* InGaZnO4 in a low-density amorphous state at 5.53 g/cm³, O atom (bonded to 2 In and 1 Ga; 2.39 Å from the defect) at an O vacancy (charge +2; the missing O was bonded to 1 In, 1 Ga and 1 Zn; nearest metals Ga at 2.0 Å, Zn at 2.1 Å, In at 2.3 Å, Ga at 2.6 Å and Ga at 3.3 Å): r2SCAN (remark: such values missed their lab check; a learned potential made the glass; includes a lasting rearrangement of the glass) ¹⁷O C_Q 5.65 MHz, η_Q 0.36